Simulation summary

With rev-vdW-DF2, we obtain for Ni2PAsSe6 (Cm) (-2.4% biaxial strain in the (001) plane) a density of states within about 0.2 eV of the Fermi level of 0.699 states/eV per atom, an energy relative to the unstrained cell of 11.31 meV/atom and a mean in-plane stress, positive in tension of -3.707 GPa.

With PW91, we obtain for beta-RuTa a density of states within about 0.2 eV of the Fermi level of 1.566 states/eV per atom and a mean Fermi velocity of 3.333 10⁵ m/s.

Calculations on LaYTi2O6 (P4/mmm) with r2SCAN+rVV10 yield a density of states within about 0.2 eV of the Fermi level of 0.396 states/eV per atom.

Calculations on CdB4Ga (Pmmm) with r2SCAN+rVV10 yield a density of states within about 0.2 eV of the Fermi level of 0.233 states/eV per atom.